- KBa2Be2(BC4O12)(CO3)2 (I-42d): HSE06 atomic volume 13 Å3/atom
- Ga5Rh2Co2Li2 (Pmmn): r2SCAN atomic volume 13 Å3/atom
- PdZr3Hf (I4mm): r2SCAN atomic volume 21 Å3/atom
- Mn2CoAl (F-43m): r2SCAN atomic volume 12 Å3/atom